First-principles data

At the r²SCAN level, L12 Ni₃Ge shows a Fermi velocity averaged over the Fermi surface of 1.689 10⁵ m/s.
According to PBEsol, Fe₂Co (Fmmm, no. 69) has a Fermi velocity averaged over the Fermi surface of 3.542 10⁵ m/s, a spin polarization ratio near the Fermi energy of -29.65 % and a maximum atom-resolved spin moment of 2.433 μ_B.
According to PBE, BiTe (R-3m) (remark: doubtful) has a Fermi velocity averaged over the Fermi surface of 11.25 10⁵ m/s.
At the PBEsol level, Co₂NF (P4̄m2, no. 115) shows a Fermi velocity averaged over the Fermi surface of 1.899 10⁵ m/s, a Hill shear modulus of 24.92 GPa, an E_Hill of 71.13 GPa, an elastic stiffness constant C11 of 251.2 GPa, an elastic stiffness constant C12 of 61.43 GPa and an elastic stiffness constant C13 of 145.3 GPa.
At the LDA level, CuCd (Pm-3m) (remark: doubtful) shows a Fermi velocity averaged over the Fermi surface of 13.64 10⁵ m/s.
At the PBEsol level, silver bismuth selenide (AgBiSe₂) (P4/mmm, no. 123) (remark: doubtful) shows a Fermi velocity averaged over the Fermi surface of 3.910 10⁵ m/s.
At the LDA level, gold (Au) shows a Fermi velocity averaged over the Fermi surface of 13.47 10⁵ m/s, a Hill shear modulus of 25.69 GPa, an E_Hill of 73.89 GPa, an elastic stiffness constant C44 of 38.60 GPa, a transverse acoustic velocity vT in polycrystalline form of 1.139 km s⁻¹ and an elastic-constant Debye temperature TD of 151.5 K. Experimentally, Au (Fm-3m) has a shear modulus of 28 GPa (fcc, polycrystal), a Young's modulus of 78 GPa (isotropic), a C44 of 42 GPa (cubic, single crystal, 296.5 K), a transverse speed of sound of 1.2 km/s (approximate) and a Debye temperature of 164 K (calorimetric).
At the PBE+SOC level, cubic niobium mononitride (remark: doubtful) shows a Fermi velocity averaged over the Fermi surface of 8.085 10⁵ m/s.